First-principles data

[PET-MAD-S 1.6 (machine-learned potential)] NbScSi2 (Pmn21), (010) plane strained biaxially by +2.4%, remaining dimensions unchanged: lowest optical phonon at the zone centre (negative if imaginary) = 129.7 cm⁻¹
[EAM (force field)] FePt2 (I4/mmm): lowest optical phonon at the zone centre (negative if imaginary) = 93.86 cm⁻¹
[PBEsol] chalcopyrite LiInS2 (I-42d): lowest optical phonon at the zone centre (negative if imaginary) = 79.36 cm⁻¹
[r2SCAN] Li3Ag (Fm-3m), +1.6% biaxial strain in the (001) plane: lowest optical phonon at the zone centre (negative if imaginary) = 170.0 cm⁻¹
[PET-OMat-S (machine-learned potential)] ordered Si0.5Ge2.5N4 (Pm), +0.75% strain applied along the [001] axis: lowest optical phonon at the zone centre (negative if imaginary) = 114.3 cm⁻¹
[PBE+D3(BJ)] Hf3S5Se (P3m1): lowest optical phonon at the zone centre (negative if imaginary) = 21.07 cm⁻¹, mean electronic relative permittivity = 9.845, long-wavelength refractive index (mean over directions) = 3.138
[PET-OMat-S (machine-learned potential)] frohbergite (FeTe2): lowest optical phonon at the zone centre (negative if imaginary) = 106.0 cm⁻¹
[PBE] vacancy-ordered double perovskite SnCs2Cl6 (Fm-3m), biaxial ε_∥ = -2%, (110) plane: lowest optical phonon at the zone centre (negative if imaginary) = 30.48 cm⁻¹
[PBEsol] PtS2, sheet: lowest optical phonon at the zone centre (negative if imaginary) = 300.1 cm⁻¹
[PBEsol] ordered Ga0.5Al0.5Sb (P3m1): lowest optical phonon at the zone centre (negative if imaginary) = 40.64 cm⁻¹
[PET-OMat-S (machine-learned potential)] Sb2SeTe2, nanosheet: lowest optical phonon at the zone centre (negative if imaginary) = 46.94 cm⁻¹
[PET-OMAD-S (machine-learned potential)] CsCuClI (P4/mmm): lowest optical phonon at the zone centre (negative if imaginary) = -132.0 cm⁻¹
[MACE-MPA-0 (machine-learned potential)] Zr2ScNaO6 (Amm2): lowest optical phonon at the zone centre (negative if imaginary) = -51.17 cm⁻¹
[PET-OMat-S (machine-learned potential)] ordered Hg1.5Zn1.5P2 (P-43m): lowest optical phonon at the zone centre (negative if imaginary) = -43.57 cm⁻¹
[PBEsol] Si2GeN4 (P1), +1% uniaxial deformation along [010], cell otherwise fixed: lowest optical phonon at the zone centre (negative if imaginary) = 144.4 cm⁻¹, mean electronic relative permittivity = 4.619, long-wavelength refractive index (mean over directions) = 2.149
[PET-OMAD-S (machine-learned potential)] ZnCuLi6 (P-6m2): lowest optical phonon at the zone centre (negative if imaginary) = 69.38 cm⁻¹
[PET-OMat-S+D3(BJ) (machine-learned potential)] ordered Na0.5Li2.5Bi (P3m1): lowest optical phonon at the zone centre (negative if imaginary) = 37.41 cm⁻¹
[PET-OMat-S (machine-learned potential)] FeRuSc2O6 (Pmm2) (remark: doubtful: it relaxed to a cell whose proportions differ from the given one's by over 8%): lowest optical phonon at the zone centre (negative if imaginary) = -188.8 cm⁻¹
[PET-MAD-S 1.6 (machine-learned potential)] In2Cu (P-3m1), under 1 GPa: lowest optical phonon at the zone centre (negative if imaginary) = 62.88 cm⁻¹
[MACE-MPA-0 (machine-learned potential)] Ag3LaSi2 (P6/mmm): lowest optical phonon at the zone centre (negative if imaginary) = 51.28 cm⁻¹
[GFN1-xTB (tight binding)] SnSi2 (I-4m2), (110) plane strained biaxially by +1.6%, remaining dimensions unchanged: lowest optical phonon at the zone centre (negative if imaginary) = 45.36 cm⁻¹
[MACE-MPA-0 (machine-learned potential)] SnGe2SiO8 (Pm): lowest optical phonon at the zone centre (negative if imaginary) = 139.5 cm⁻¹
[PBEsol] AlLaH6 (R-3m), (0001) plane strained biaxially by +1%, remaining dimensions unchanged: lowest optical phonon at the zone centre (negative if imaginary) = -196.9 cm⁻¹
[MACE-MPA-0 (machine-learned potential)] Co2PdSi6 (P-3m1): lowest optical phonon at the zone centre (negative if imaginary) = 66.79 cm⁻¹
[GFN1-xTB (tight binding)] AsGa3N4 (P3m1): lowest optical phonon at the zone centre (negative if imaginary) = -84.36 cm⁻¹
[MACE-MPA-0 (machine-learned potential)] BiCuO2 (R-3m): lowest optical phonon at the zone centre (negative if imaginary) = -155.5 cm⁻¹
[PBEsol] CuIr (P-6m2): lowest optical phonon at the zone centre (negative if imaginary) = 107.1 cm⁻¹
[GFN1-xTB (tight binding)] ordered Si0.5Ge0.5 (P-6m2), (10-10) plane strained biaxially by -1.5%, remaining dimensions unchanged: lowest optical phonon at the zone centre (negative if imaginary) = 56.48 cm⁻¹
[PBE+D3(BJ)] 1T-TaSe2, biaxial ε_∥ = -1%, (0001) plane: lowest optical phonon at the zone centre (negative if imaginary) = 156.6 cm⁻¹
[PET-OMat-S (machine-learned potential)] CuMgO2 (R-3m): lowest optical phonon at the zone centre (negative if imaginary) = -129.8 cm⁻¹
[PBEsol] CuPt-ordered Ga0.5Al0.5As, +1.5% strain applied along the [0001] axis: lowest optical phonon at the zone centre (negative if imaginary) = 64.62 cm⁻¹
[rigid-ion Morse (force field)] ordered Mg0.75Zn0.25O (C2/m): lowest optical phonon at the zone centre (negative if imaginary) = 171.8 cm⁻¹